DFT results

## amorphous InGaZnO4 of low density (5.53 g/cm³), Ga atom (bonded to 4 O at 1.80 to 1.88 Å), defect-free, quenched sample 1
LAK on r²SCAN geometries results
remark: such values missed their lab check; a learned potential made the glass
quadrupole coupling C_Q of ⁷¹Ga: -10.4 MHz